First-principles data

Compound  Space group  System  Theory  Result
NOClF₄  I4cm  at 0.5 GPa  PET-MAD-S 1.6+D3(BJ) (machine-learned potential)  cell volume per atom 13.5 Å^3/atom
In₆AlSb₇  R3  -  DFT-LDA  lowest optical-branch frequency at the BZ center (negative for an imaginary mode) 46.21 1/cm
Pt16ZrBi  C2/m  -  GFN1-xTB (tight binding)  cell volume per atom 18.0 Å^3/atom
CrNi₆Sn  P4/mmm  uniaxial strain ∥ [001]: +2%  DFT (PBEsol)  magnetic moment per atom 0.23 μ_B/atom